Calculated properties

In the lab, Er (P63/mmc) shows an ordered moment of 9 μB (hcp, for Er, neutron diffraction). At the vdW-DF-cx level, hcp Er (remark: 4f moments left out) shows a spin magnetic moment of Er of 0.00 Bohr magnetons.